{"compound": "Ga3Pt3Sc (0001)", "space_group": "R-3", "system": "11.7 Å film", "method": "r2SCAN+rVV10", "theoretical E_gap [eV]": 0.00}
{"compound": "tetragonal H4NBr", "system": "two-dimensional crystal, 2 layers", "method": "mBEEF", "theoretical E_gap [eV]": 5.14}
{"compound": "Sc3Se", "system": "(001)-oriented slab, about 8 Å thick, with Al for the outermost Sc", "method": "DFT (PBEsol)", "theoretical E_gap [eV]": 0.00}
{"compound": "MoZrO4 (100)", "space_group": "Cmmm", "system": "10.0 Å film", "method": "DFT (r2SCAN)", "theoretical E_gap [eV]": 0.00}
{"compound": "SrSiV2O8 (10-10)", "space_group": "P-3", "system": "4.6 Å film", "method": "DFT (r2SCAN)", "theoretical E_gap [eV]": 2.37}
{"compound": "GeSiO4", "space_group": "Cc", "method": "HSE06@PBE", "theoretical E_gap [eV]": 6.62}
{"compound": "AuCs2H5 (100)", "space_group": "I4mm", "system": "9.3 Å film", "method": "HSEsol", "theoretical E_gap [eV]": 2.37}
{"compound": "Cs2Tl3IBr4", "space_group": "Cm", "method": "hybrid DFT (HSE06)", "theoretical E_gap [eV]": 3.68}
{"compound": "BiZr2Sc (010)", "space_group": "Cmcm", "system": "10.4 Å film", "method": "hybrid DFT (HSE06)", "theoretical E_gap [eV]": 0.00}
{"compound": "SnInCu2 (001)", "space_group": "Pmmn", "system": "7.1 Å film", "method": "DFT-LDA", "theoretical E_gap [eV]": 0.00}
{"compound": "magnesium bismuthide (Mg3Bi2)", "space_group": "R-3c", "system": "(0001) surface, 14.3 Å film", "method": "hybrid DFT (HSE06)", "theoretical E_gap [eV]": 0.82, "experimental value": "Mg3Bi2 (amorphous): band gap 0.15 eV (film)"}
{"compound": "AuCo2Zr2 (100)", "space_group": "P4/mbm", "system": "6.9 Å film", "method": "hybrid DFT (HSE06)", "theoretical E_gap [eV]": 0.00}